Simulation summary

vdW-DF-cx gives BaAg2Pd (Cmcm) (+1.6% biaxial strain in the (100) plane) a calculated electronic band gap of 0.00 eV.
DFT (r2SCAN) gives rhombohedral Cu4Sn (#166) (remark: without LO-TO splitting) an ω_max(Γ) of 236 1/cm.
DFT (PBEsol) gives orthorhombic NbNiPt (#28) an average volume per atom of 14.4 Å³ per atom.
DFT (PBEsol) predicts that monoclinic CrRh2Te4 (#12) (-3% biaxial strain in the (100) plane) has a magnetic moment of 0.36 μB per atom.